Task: estimate the MACE-MPA-0+D3(BJ) (machine-learned potential) result for Cl replacing S (site 1 of 2) in monoclinic Zn4S2SeTe (Pm) ((001) biaxial strain ε = -2.4% (a {10-10} plane of the underlying hexagonal structure), substituted fraction 1/8).
Answer: substitutional energy 0.36 eV

Q: What does LDA give for Bi replacing As (site 2 of 2) in monoclinic In7P2As2Sb3 (Cm) (on 1 of 6 sublattice sites) (remark: doubtful: it includes the strain energy of another functional's geometry)?
A: The substitutional energy is 0.54 eV.

Q: What does HSE06 give for H replacing O (site 1 of 2) in trigonal magnesium orthosilicate (P-3m1) (on 1 of 24 sublattice sites) (remark: doubtful: it includes the strain energy of another functional's geometry)?
A: The substitutional energy is 7.57 eV.

Q: What does TM give for N replacing O (4-fold site) in monoclinic KLaTi2O6 (C2/m) (on 1 of 18 sublattice sites) (remark: doubtful: it includes the strain energy of another functional's geometry)?
A: The substitutional energy is 5.07 eV.

Q: What does r2SCAN give for Al replacing Zn (site 2 of 2) in orthorhombic Cs2Zn3S4 (Ibam) (on 1 of 12 sublattice sites)?
A: The substitutional energy is 1.25 eV.

Task: estimate the HSE06 result for O substituting for N (site 4 of 4) in In5GaN6 (R3) (1 in 12) (remark: doubtful: it includes the strain energy of another functional's geometry).
Answer: substitutional energy -2.00 eV

Q: What does HSE06 give for Sn replacing As in tetragonal aluminum arsenide (P4_2/mnm) (on 1 of 16 sublattice sites) (remark: doubtful: it includes the strain energy of another functional's geometry)?
A: The substitutional energy is 2.86 eV.

Task: estimate the vdW-DF3-opt2 result for Mg replacing Sc in B1 scandium monosulfide (on 1 of 16 sublattice sites) (remark: doubtful: it includes the strain energy of another functional's geometry).
Answer: substitutional energy 1.15 eV